{"compound": "LiMg5Ga3", "space_group": "P63/mcm", "system": "hydrogen at an interstitial site", "method": "r2SCAN", "interstitial hydrogen binding energy [eV]": -0.10, "V(host + one H atom) − V(host) [Å³]": 16.2, "net spin moment change of the simulation cell after inserting one hydrogen atom [μB]": 0.00}